Computed values

ordered Sb2S1.5Te1.5, atomically thin sheet
functional: PBE
remark: doubtful
valence band maximum below the vacuum level: 5.0 eV

rock-salt BaSe(001) surface, 16.4 Å thick
functional: PBEsol
valence band maximum below the vacuum level: 4.3 eV
expt.: BaSe (cubic, Fm-3m): ionisation energy = 4.7 eV (298 K, photoelectric threshold)

Ge in P43212, (001) surface, 7.0 Å film, hydrogen-capped
functional: PBE
valence band maximum below the vacuum level: 5.2 eV

ordered GaTe0.5S0.5, atomically thin sheet
functional: LDA
remark: doubtful
valence band maximum below the vacuum level: 5.6 eV

trigonal ordered Ga0.75Al0.25As(11-20) surface in P3m1, 10.0 Å thick
functional: LDA
valence band maximum below the vacuum level: 5.3 eV

orthorhombic YNbO4(010) surface in Imm2, 6.6 Å thick
functional: PBE
valence band maximum below the vacuum level: 6.7 eV

PbSn3O4 in Amm2, sheet, 2 layers
functional: PBE+D3(BJ)
remark: doubtful
valence band maximum below the vacuum level: 3.7 eV

cubic InN(110) surface in F-43m, 8.8 Å thick
functional: PBEsol
valence band maximum below the vacuum level: 5.2 eV

skippenite (Bi2Se2Te) in R-3m, sheet, 1 layer
functional: HSE06@PBE
valence band maximum below the vacuum level: 6.2 eV

rhombohedral ordered Hf0.5Zr0.5NCl in R3m, atomically thin sheet, 1-layer-thick film
functional: LDA
valence band maximum below the vacuum level: 6.9 eV

monoclinic ordered Hf0.5Ti0.5O2(100) surface in C2, 9.7 Å thick
functional: PBEsol
valence band maximum below the vacuum level: 7.7 eV

alpha-cristobalite GeO2(001) surface in P41212, 18.0 Å thick
functional: PBE
valence band maximum below the vacuum level: 8.0 eV

BiSbSTe2, sheet
functional: HSE06
remark: doubtful
valence band maximum below the vacuum level: 6.3 eV

ordered In0.5Ga0.5N, (11-20)-oriented film, thickness ≈ 8 Å, indices referred to the ordered cell, Sc substituted for the outermost In
functional: PBEsol
valence band maximum below the vacuum level: 4.4 eV

B8 MgTe(10-10) surface, 7.3 Å thick
functional: PBE
valence band maximum below the vacuum level: 5.6 eV

orthorhombic Ga2AlSbAs2(010) surface in Imm2, 18.8 Å thick
functional: HSE06@PBE
valence band maximum below the vacuum level: 5.0 eV

tetragonal HfSiO4(110) surface in I41/amd, 7.0 Å thick
functional: PBE
valence band maximum below the vacuum level: 7.8 eV

monoclinic HfO2(010) surface, 7.7 Å thick
functional: PBEsol
valence band maximum below the vacuum level: 3.6 eV

Ag2CO3 in P21/m, (001) surface, 4.9 Å film
functional: r2SCAN
valence band maximum below the vacuum level: 5.9 eV

orthorhombic CdAs(010) surface in Pbca, 7.8 Å thick
functional: PBE+D3
valence band maximum below the vacuum level: 4.5 eV

monoclinic TaVO5(010) surface in P21/m, 5.6 Å thick
functional: HSEsol
valence band maximum below the vacuum level: 8.0 eV

BiSbS3 in R3m, sheet, 3 layers
functional: LDA
remark: doubtful
valence band maximum below the vacuum level: 5.9 eV

Nb2AsP in Imm2, (010) surface, 3.4 Å film
functional: PBE+rVV10L
valence band maximum below the vacuum level: 4.9 eV

Bi2S3, Sb dopant on a S site (3-fold site) in a sheet, on 1 of 18 sublattice sites
functional: r2SCAN
remark: doubtful
valence band maximum below the vacuum level: 5.8 eV

In5P2As2Sb in I-4m2, (100) surface, 6.5 Å film
functional: PBE
valence band maximum below the vacuum level: 4.6 eV

trigonal SbPbAsO6(11-20) surface in P312, 7.8 Å thick
functional: r2SCAN
valence band maximum below the vacuum level: 7.5 eV

defect stannite ZnGa2S4(101) surface, 18.6 Å thick
functional: PBE+D3(BJ)
valence band maximum below the vacuum level: 6.1 eV

trigonal ordered Cd0.5Zn0.5S0.5Se0.5(11-20) surface in P3m1, 6.2 Å thick
functional: PBE0@PBE
valence band maximum below the vacuum level: 7.1 eV

rhombohedral Ga2NAs(11-20) surface in R3m, 7.1 Å thick
functional: r2SCAN
valence band maximum below the vacuum level: 5.1 eV

rhombohedral ScAlO3(11-20) surface in R3c, 5.1 Å thick
functional: PBE
valence band maximum below the vacuum level: 6.3 eV

monoclinic ordered Al0.25Ga0.75N(010) surface in Cm, 4.8 Å thick
functional: PBE
valence band maximum below the vacuum level: 5.5 eV

GaAl4As5 in Imm2, (100) surface, 8.1 Å film
functional: RPBE
valence band maximum below the vacuum level: 5.1 eV